| Compound | Space group | Method | Remark | Result | experiment |
|---|---|---|---|---|---|
| alpha-Pb3V2O8 | C2 | r2SCAN | - | electronic part of the relative permittivity (εel) 5.00; ionic dielectric constant 26.5; refractive index 2.24; linear birefringence 0.166; normal-incidence reflectance below the band gap 0.146; optical polarizability 27.1 Å³ per formula unit | - |
| KCuF3 | P4/mbm | r²SCAN and HSE06 | - | electronic part of the relative permittivity (εel) 2.34; ionic dielectric constant 4.32; refractive index 1.53; linear birefringence 0.023; normal-incidence reflectance below the band gap 0.044; optical polarizability 4.89 Å³ per formula unit | - |
| LiO2 | Pbca | HSE06 | - | electronic part of the relative permittivity (εel) 2.50; refractive index 1.58; linear birefringence 0.135; normal-incidence reflectance below the band gap 0.051; optical polarizability 2.28 Å³ per formula unit | - |
| HgZnS2 | Pna2_1 | HSE06 | - | electronic part of the relative permittivity (εel) 6.20; refractive index 2.49; linear birefringence 0.051; normal-incidence reflectance below the band gap 0.182; optical polarizability 13.6 Å³ per formula unit | - |
| Sr3Ga3SbSi2O14 | P321 | HSE06 | - | electronic part of the relative permittivity (εel) 3.00; refractive index 1.73; linear birefringence 0.024; normal-incidence reflectance below the band gap 0.072; optical polarizability 28.9 Å³ per formula unit | - |
| Cs4Sb2O5 | Cm | r²SCAN and r²SCAN+rVV10 | - | electronic part of the relative permittivity (εel) 3.22; ionic dielectric constant 5.98; refractive index 1.79; linear birefringence 0.059; normal-incidence reflectance below the band gap 0.081; optical polarizability 29.4 Å³ per formula unit | - |
| GaGeSe | R-3m | HSE06 | - | electronic part of the relative permittivity (εel) 8.37; refractive index 2.89; linear birefringence 0.347; normal-incidence reflectance below the band gap 0.236; optical polarizability 12.3 Å³ per formula unit | - |
| Ag(O2)2F | C2/m | r²SCAN+rVV10 and HSE06 | - | electronic part of the relative permittivity (εel) 2.89; ionic dielectric constant 1.10; refractive index 1.70; linear birefringence 0.219; normal-incidence reflectance below the band gap 0.067; optical polarizability 7.64 Å³ per formula unit | - |
| SrFe3O(PO4)3 | P2_1/m | r²SCAN+U and HSE06 | - | electronic part of the relative permittivity (εel) 3.35; ionic dielectric constant 6.86; refractive index 1.83; linear birefringence 0.048; normal-incidence reflectance below the band gap 0.086; optical polarizability 25.9 Å³ per formula unit | - |
| Y2HfO5 | C2/c | r2SCAN | - | electronic part of the relative permittivity (εel) 3.93; ionic dielectric constant 14.3; refractive index 1.98; linear birefringence 0.076; normal-incidence reflectance below the band gap 0.108; optical polarizability 13.3 Å³ per formula unit | - |
| orthorhombic K3SbS4 | - | r²SCAN and r²SCAN+rVV10 | - | electronic part of the relative permittivity (εel) 3.71; ionic dielectric constant 3.22; refractive index 1.93; linear birefringence 0.018; normal-incidence reflectance below the band gap 0.100; optical polarizability 25.7 Å³ per formula unit | - |
| ZnO | P6_3mc | r2SCAN | - | electronic part of the relative permittivity (εel) 4.48; ionic dielectric constant 4.74; refractive index 2.12; linear birefringence 0.001; normal-incidence reflectance below the band gap 0.128; optical polarizability 3.03 Å³ per formula unit | ZnO (wurtzite, P63mc): electronic permittivity 3.7 (298 K); ZnO (zincite, P63mc): refractive index 2.013 (at 589 nm), size of the birefringence 0.016 (at 589 nm, uniaxial positive) |
| Sr2BiV3O11 | P-1 | HSE06 | - | electronic part of the relative permittivity (εel) 3.88; refractive index 1.97; linear birefringence 0.068; normal-incidence reflectance below the band gap 0.107; optical polarizability 28.7 Å³ per formula unit | - |
| CaAl2As2 | R-3m | HSE06 | - | electronic part of the relative permittivity (εel) 9.45; refractive index 3.07; linear birefringence 0.042; normal-incidence reflectance below the band gap 0.259; optical polarizability 20.5 Å³ per formula unit | - |
| Be2GeSiP4 | I-4 | HSE06 | - | electronic part of the relative permittivity (εel) 8.74; refractive index 2.96; linear birefringence 0.007; normal-incidence reflectance below the band gap 0.244; optical polarizability 23.5 Å³ per formula unit | - |
| SrBiSe2F | P4/nmm | r²SCAN and r²SCAN+rVV10 | has imaginary modes | electronic part of the relative permittivity (εel) 13.7; refractive index 3.71; linear birefringence 1.861; normal-incidence reflectance below the band gap 0.331; optical polarizability 24.0 Å³ per formula unit; maximum polar LO phonon wavenumber 370 cm⁻¹ | - |
| NaMoP2O7 | P2_1/c | r²SCAN+U and HSE06 | - | electronic part of the relative permittivity (εel) 2.82; ionic dielectric constant 4.06; refractive index 1.68; linear birefringence 0.045; normal-incidence reflectance below the band gap 0.064; optical polarizability 12.4 Å³ per formula unit | - |
| MnAl2Se2S2 | C2 | r²SCAN and HSE06 | - | electronic part of the relative permittivity (εel) 4.89; ionic dielectric constant 2.53; refractive index 2.21; linear birefringence 0.019; normal-incidence reflectance below the band gap 0.142; optical polarizability 22.1 Å³ per formula unit | - |
| SrTa4O11 | P6_322 | HSE06 | - | electronic part of the relative permittivity (εel) 4.41; refractive index 2.10; linear birefringence 0.060; normal-incidence reflectance below the band gap 0.126; optical polarizability 26.7 Å³ per formula unit | - |
| Ho3ScO6 | R-3 | HSE06 | - | electronic part of the relative permittivity (εel) 3.65; refractive index 1.91; linear birefringence 0.021; normal-incidence reflectance below the band gap 0.098; optical polarizability 15.5 Å³ per formula unit | - |
| Y2ZrS5 | Pnma | r2SCAN | - | electronic part of the relative permittivity (εel) 8.19; ionic dielectric constant 10.1; refractive index 2.86; linear birefringence 0.069; normal-incidence reflectance below the band gap 0.232; optical polarizability 27.5 Å³ per formula unit | - |
| Sb8Se3S9 | P-1 | r²SCAN and r²SCAN+rVV10 | - | electronic part of the relative permittivity (εel) 12.0; ionic dielectric constant 54.8; refractive index 3.47; linear birefringence 0.916; normal-incidence reflectance below the band gap 0.305; optical polarizability 95.3 Å³ per formula unit | - |
| Na3ScCl6 | P21/c | r2SCAN | - | electronic part of the relative permittivity (εel) 2.79; ionic dielectric constant 7.24; refractive index 1.67; linear birefringence 0.012; normal-incidence reflectance below the band gap 0.063; optical polarizability 21.0 Å³ per formula unit | - |
| rhombohedral NaNbO3 | R3c | HSE06 | - | electronic part of the relative permittivity (εel) 4.43; refractive index 2.10; linear birefringence 0.082; normal-incidence reflectance below the band gap 0.126; optical polarizability 7.62 Å³ per formula unit | - |